{"compound": "P4/nmm BaHCl(001) on R-3m SrZrN2(10-14)", "method": "r2SCAN+rVV10", "W_sep [J/m2]": 0.393, "minimum atom–atom distance between film and substrate [Å]": 3.10, "interface dipole barrier [eV]": 0.270}